Calculated properties

Compound & Space group & Method & Worst-axis resistivity scaling figure of merit ρ$_0$ × λ [×10⁻¹⁶ Ω m²] \\
\hline
Sr$_2$NiB$_{10}$ & Pbam & r²SCAN & 167 \\
LaNi8P2 & C2/m & r²SCAN & 21.0 \\
CaCu$_2$ & P6/mmm & r²SCAN & 16.8 \\
Ti4MnPd & P4/mmm & r²SCAN & 36.4 \\